Calculated properties

Within GGA-PBE, InGaNAs [I212121] is found to have a volume per atom of 19 Å^3/atom.
Na3AsSe3 [P213] was studied in GGA-PBEsol, where its volume per atom equals 24 Å^3/atom.
Within r²SCAN, Zn4SSeTe2 [P-42m] is found to have a volume per atom of 25 Å^3/atom.
PdPt2Te3 [Cmc21] (+2% biaxial strain in the (001) plane) was studied in GGA-PBE, where its volume per atom equals 23 Å^3/atom.
HfZr3Se8 [C2/m] was studied in GGA-PBE, where its volume per atom equals 22 Å^3/atom.
Within PET-OMat-S (machine-learned potential), Si3Ge5 [P3m1] is found to have a volume per atom of 22 Å^3/atom.
Within GGA-PBEsol, GaAl2 [I4/mmm] (at 2.5 GPa) is found to have a volume per atom of 16 Å^3/atom.
Within SevenNet-l3i5 (machine-learned potential), Ni6GaSi [P4/mmm] (-1% uniaxial strain along [110]) is found to have a volume per atom of 11 Å^3/atom.
Within GGA-PBE, Sr2TiRuO6 [P4/mbm] is found to have a volume per atom of 12 Å^3/atom.
Within GGA-PBE, ScVSi2 [Pmn21] (-2% biaxial strain in the (001) plane) is found to have a volume per atom of 15 Å^3/atom.
Rb3TiF6 [I4/mmm] was studied in GGA-PBEsol, where its volume per atom equals 20 Å^3/atom.
MnFeNi6 [P4/mmm] (-1.6% biaxial strain in the (001) plane) was studied in PET-OMat-S (machine-learned potential), where its volume per atom equals 11 Å^3/atom.
Ga4TeSeS2 [P3m1] was studied in SevenNet-l3i5+D3(BJ) (machine-learned potential), where its volume per atom equals 25 Å^3/atom.
Pb2ZrTiO6 [P4mm] (+1% uniaxial strain along [110]) was studied in GGA-PBEsol, where its volume per atom equals 14 Å^3/atom.
Within SevenNet-0 (machine-learned potential), RbCaBr3 [Pm-3m] is found to have a volume per atom of 38 Å^3/atom.
Within GGA-PBE, CoNi3Si8 [Pm-3m] is found to have a volume per atom of 13 Å^3/atom.